Calculated properties

compound  symmetry  system  method  remark  result
ZnCd5Te6  R3, no. 146  Se replacing Te (site 3 of 4), 1/12 substitution  r2SCAN meta-GGA  doubtful  computed largest E_g near the Fermi energy 1.212 eV
Ba6PtS5  C2/m  neutral S vacancy (site 3 of 3), 36-atom cell  HSE06 hybrid DFT  -  computed largest E_g near the Fermi energy 2.572 eV; computed gap between the highest occupied and lowest unoccupied levels 0.453 eV